Task: estimate the r2SCAN result for BiCuTeO6 in No. 13.
Answer: theoretical band gap 0.68 eV

Task: estimate the HSE06 result for zinc succinate (ZnH4C4O4) in No. 5.
Answer: theoretical band gap 6.90 eV

Task: estimate the HSE06 result for Sr3TiIrO7 in No. 107.
Answer: theoretical band gap 0.00 eV

Q: What does r2SCAN give for Sr2CuAg in No. 38?
A: The theoretical band gap is 0.00 eV.